{"formula": "scandium molybdenum nitride (ScMoN₃)", "sg": "#40", "case": "biaxially strained by +4.5% in the (100) plane", "xc": "DFT (PBEsol)", "remark": "without LO-TO splitting", "top zone-centre optical mode [cm^-1]": 884}
{"formula": "intermetallic W₃Al", "sg": "#223", "xc": "DFT (PBEsol)", "remark": "without LO-TO splitting", "top zone-centre optical mode [cm^-1]": 352}
{"formula": "lead zinc telluride (Pb₃Zn₂Te₅)", "sg": "#119", "xc": "HSE06 hybrid DFT", "remark": "without LO-TO splitting", "top zone-centre optical mode [cm^-1]": 169}
{"formula": "MnVCo6Ga4", "sg": "C2/m", "xc": "SevenNet-0 (machine-learned potential)", "remark": "without LO-TO splitting", "top zone-centre optical mode [cm^-1]": 270}